Simulation summary

r2SCAN+rVV10 run on a-SiCN:H (39 at.% H, Si36N22C28H54), reaction Si-CH3 + H2S → Si-SH + CH4 of one molecule with one Si-CH3 bond, at one 1.87 Å bond picked for a low transition state, with the attacked Si bonded to 1 N and 3 C, and the leaving C to 3 H and 1 Si at angles of 111°, 111° and 112° to the bond (remark: this method missed its lab check on reaction energies; the glass is a bond-switching model) finished: ΔEr (free gas + empty glass → reacted glass + free gaseous byproduct, < 0 if favorable) = -0.88 eV
r2SCAN+rVV10 run on bare Mo(110), reaction HfCl4 → HfCl3* + Cl* at a full inhibitor layer of butanal (bound by butanal → C4H7O* + ½ H2; 5.9 per nm²), 1.54 nm² cell (remark: not checked against measurements; includes a rearrangement of the surface; the top may be a constrained point on the way into the layer) finished: saddle-point energy relative to the isolated reactants = 0.22 eV, shift of the transition-state energy by the inhibitor, inhibited less uninhibited surface, each at its best site = 3.40 eV
RPBE//r2SCAN+rVV10 run on initially unpassivated copper (111) surface with iodine adsorbed to an areal density of 6.1 atoms/nm², 0.66 nm² cell (remark: r2SCAN+rVV10 missed its lab check on level shifts) finished: electron work function = 4.46 eV, Δφ vs. the unmodified surface = -0.20 eV
r2SCAN ΔSCF run on gallium zinc oxide (amorphous, 5 Ga per 1 Zn), Zn atom (neighbours O at 1.91, 1.94, 1.98 and 2.04 Å; nearest metal Ga at 3.11 Å), defect-free, quenched sample 1 (remark: not checked against measurements; a learned potential made the glass) finished: ΔEB(Zn 2p) with respect to the pristine-film Zn average = -0.26 eV
r2SCAN + SOC + Boltzmann transport with a constant relaxation time run on Hf1 Ni4 P2 (P4_2/mnm, tetragonal), r2SCAN structure (remark: the same calculation in r2SCAN missed its lab check on Hall coefficients for a constant mean free path) finished: 295 K ordinary Hall coeff. (low field, B along a, − for electrons, + for holes) = 1.37 ×10⁻¹⁰ m³/C, low-field ordinary Hall coefficient RH at 295 K for B ∥ c = 2.64 ×10⁻¹⁰ m³/C, low-field ordinary Hall constant at 295 K, averaged over field directions (positive if hole-like) = 1.79 ×10⁻¹⁰ m³/C
r2SCAN on r2SCAN+rVV10 geometries run on amorphous SiO_x (x = 1.5) in a supercell of composition Si44O66, reaction Si-Si + HF → Si-F + H-Si of one molecule with one Si-Si bond, at one 2.33 Å bond picked as typical, with the attacked Si bonded to 1 O and 3 Si, and the leaving Si to 3 O and 1 Si at angles of 105°, 110° and 115° to the bond (remark: not checked against measurements; the glass is a bond-switching model) finished: insertion energy of the intact molecule from the gas phase to a site beside the bond in the empty glass = 0.14 eV
transition-state theory with Eckart tunneling on ωB97M-V//ωB97X-D3(BJ) run on gas-phase reaction Hf(CH3O)3Cp + B(OH)(OSiH3)2 → Hf(OB(OSiH3)2)(CH3O)3 + CpH, second reactant: a molecular model of boron's hydroxyl; surface modeled: silica (remark: not checked against measurements; another of the model's groups binds in the highest saddle, which may lie too low; part of the path wasn't followed, so the barrier may be higher) finished: common logarithm of the limiting high-pressure reaction probability per collision at 100 °C = -13.6, common logarithm of the limiting high-pressure reaction probability per collision at 200 °C = -12.4, common logarithm of the limiting high-pressure reaction probability per collision at 300 °C = -11.6, common logarithm of the limiting high-pressure reaction probability per collision at 400 °C = -10.9
GGA-PBEsol run on wurtzite AlN with In on 8.33% of the cation sites, (0001) film at -3% biaxial strain, one quasi-random Al44In4N48 cell, uniform polarization reversal through the layered hexagonal structure (remark: not checked against measurements) finished: activation barrier for ferroelectric switching = 694.7 meV per formula unit, total energy change on polarization reversal with the dopant configuration frozen = 0.0 meV per formula unit, Ps along c (ΔP/2) = 146.6 μC cm⁻²
r2SCAN+rVV10 run on bare monoclinic ZrO2(-111), reaction Zr(acac)2* + Hacac(g) → Zr(acac)3* + H* (on O) at a top Zr atom (originally bonded to 6 O), 1.33 nm² cell (remark: not checked against measurements; a state may be metastable; crowded by its periodic images; the last uptake includes an O atom's return to its site) finished: energy of reaction for ligand uptake = -0.47 eV
LAK with a full core hole on r2SCAN geometries run on low-density non-crystalline InGaZnO4 (mass density 5.24 g/cm³), O atom (neighbours Ga at 1.85 Å (which has 4 O), Zn at 1.87 Å (3 O), Zn at 1.99 Å (4 O)), defect-free, quenched sample 3, 1 eV broadening, energy scale calibrated to ZnO's measured peak (remark: such values missed their lab check; a learned potential made the glass) finished: oxygen K-edge photoabsorption onset (defined by σ reaching 0.25 Mb) = 531.89 eV, centroid energy of the O K-edge absorption spectrum between 528 and 548 eV = 538.56 eV, O K-edge XANES peak energy (peak 1 of 3) = 535.1 eV, O K-edge photoabsorption peak location (no. 2 of 3) = 539.2 eV, energy of the 3rd of 3 absorption maxima at the oxygen K edge = 545.7 eV
r2SCAN-D4/SMD//B3LYP-D4 run on aqueous reaction of the H2PO4⁻ ion with Al(OH)2(H2O)–OSi(OH)3 (a molecular model of aluminum silicate) to cleave the Al–O linkage, 3 further explicit waters, etchant at 1 mol/L, a path on which the metal first binds the new group (remark: this method missed its lab check; in ωB97M-V/SMD it lies below a neighboring minimum, so is no barrier from that side; includes the metal's uptake of water; the metal may hold too few waters; forms with a further bridge, which can be much lower, were left out) finished: Gibbs free energy of the second transition state (H transfer) relative to the separated reactants at 25 °C = -42.0 kJ mol⁻¹
r2SCAN+rVV10 run on hydroxyl-terminated monoclinic HfO2(-111) with 2.3 terminal and 2.3 bridged OH per nm², band of the skeletal bend at Si bonded to two C, N and O (the lower in wavenumber of 2 such; 2 modes per cell) at the reacting site after the step O-H* + SiMe2(NMe2)2 → O-SiMe2(NMe2)* + HNMe2, 1.3 nm² cell (remark: not checked against measurements; the product may have lower forms; less sure, as it couples to atoms that were held) finished: infrared intensity per cell for polarization perpendicular to the surface = 1.6 km/mol
RPBE on r2SCAN geometries run on Ru (Fm-3m, cubic), coherent (111) twin boundary, under 2% compressive biaxial strain in the plane (remark: not checked against measurements) finished: fault energy per unit area = -156 mJ/m²
r2SCAN-D4//ωB97X-D3(BJ) run on the gas-phase dissociative electron attachment e⁻ + c-C6H12 → C6H11 (SMILES [CH]1CCCCC1) + H⁻, parent molecule: cyclohexane (remark: not checked against measurements) finished: reaction threshold energy from thermochemistry at 0 K = 3.25 eV
PBE0-D3(BJ) run on gas-phase reaction Mo(NEtMe)4 → Mo(NEtMe)3 + NEtMe finished: Mo-L bond length in the reactant (L = leaving ligand, bound through N) = 1.934 Å, summed Wiberg-Mayer bond order to the departing ligand = 0.99, inverse compliance constant of the breaking bond = 341 N/m, net Bader charge on the leaving group in the reactant = -0.47 e, De (frozen fragment geometries) = 376 kJ mol⁻¹
detailed balance with unit sticking on rev-vdW-DF2 run on Mo(CO)6 adsorbed on Si-terminated Mo3Si(110) (remark: this method missed its lab check on binding energies) finished: log10 of the rate constant for desorption in s⁻¹ at 200 °C = 13.0, log10 of the rate constant for desorption in s⁻¹ at 300 °C = 13.5, log10 of the rate constant for desorption in s⁻¹ at 400 °C = 13.9
detailed balance with unit sticking on rev-vdW-DF2 run on WO2F adsorbed on Si-terminated tetragonal WSi2(112) (remark: this method missed its lab check on binding energies) finished: log10 of the rate constant for desorption in s⁻¹ at 200 °C = -29.4, log10 of the rate constant for desorption in s⁻¹ at 300 °C = -21.0, log10 of the rate constant for desorption in s⁻¹ at 400 °C = -15.1
r2SCAN+rVV10 run on amorphous hydrogenated silicon carbide (a-SiC:H) containing 42 at.% hydrogen (Si40C44H60 model), one Xe atom, at one cell's lowest site, centred 2.87 Å from the nearest atom of the undisturbed glass, closest contact Xe to H 2.90 Å, at rest (remark: the glass is a bond-switching model) finished: Bader atomic charge Q(Xe) = 0.03 e, largest shift in position of a host atom = 0.04 Å, distortion energy of the glass matrix = 0.01 eV
r2SCAN+rVV10 run on Y,Ti-codoped polar orthorhombic (Pca2_1) Hf0.5Zr0.5O2 with Y on 6.25% and Ti on 3.12% of the cation sites and compensating vacancies on 1.56% of the O sites, stress-free, one quasi-random Zr15Hf14Y2TiO63 cell, lowest unconstrained path found for polarization reversal in 32 formula units (remark: not checked against measurements) finished: activation barrier for ferroelectric switching = 26.6 meV per formula unit
HSE06 on r2SCAN geometries run on amorphous 1:3:2 indium-gallium-zinc oxide, Ga atom (bonded to 4 O at 1.79 to 1.90 Å), defect-free, quenched sample 5 (remark: such values missed their lab check; a learned potential made the glass) finished: C_Q (e²qQ/h) of ⁷¹Ga = -23.5 MHz
r²SCAN run on β-Ga2O3 (C2/m), C on O's site, charge -2, at a 4-fold site of O, Cs symmetry, atom: the defect's C, with 4 Ga as neighbours finished: single-atom spring constant k_max along the stiffest direction with all other atoms clamped = 34.5 eV/Å², on-site IFC (intermediate axis, other atoms fixed) = 22.9 eV/Å², lowest eigenvalue of the single-atom Hessian (all other atoms frozen) = 19.4 eV/Å²
PBE0-D3(BJ)/SMD//B3LYP-D4 run on H3PO4-assisted hydrolysis of the Si–N bond in the silicon nitride cluster model Si(NH2)3-N(SiH3)2 in aqueous solution, 3 further explicit waters, etchant at 1 mol/L, associative path (remark: this method missed its lab check; probably overstates the barrier, as another protonated group would leave first; ωB97M-V's Si-N barriers are far below those from measured etch rates) finished: activation free energy at 25 °C (largest rise from the reactants or any earlier minimum, on or off the pathway) = 92.6 kJ mol⁻¹, log10 k (Eyring, per bond, k in s⁻¹, 25 °C, 1 M etchant) = -3.4
ωB97X-D3(BJ) run on gaseous Cu(nacnac)(NH3)⁺, doublet, cation of: ammine(N,N'-dimethyl-2,4-pentanediiminato)copper finished: stockholder (Hirshfeld) charge on Cu = 0.35 e, Hirshfeld charge on the N,N'-dimethyl-2,4-pentanediiminato ligand = 0.42 e, q_Hirshfeld(NH3) = 0.23 e, Hirshfeld Nα − Nβ for the Cu atom = 0.05, Hirshfeld spin population on the N,N'-dimethyl-2,4-pentanediiminato ligand = 0.95, NH3 Hirshfeld spin population = 0.00
LDA run on polar o-Hf0.5Zr0.5O2 with 6.25% of the cations replaced by Ge, (001) film at -2% biaxial strain, one quasi-random Hf15Zr15Ge2O64 cell, uniform polarization reversal with the polar and spacer layers swapping roles (remark: not checked against measurements) finished: activation barrier for ferroelectric switching = 35.3 meV per formula unit, total energy change on polarization reversal with the dopant configuration frozen = 0.5 meV per formula unit, Ps along c (ΔP/2) = 55.0 μC cm⁻²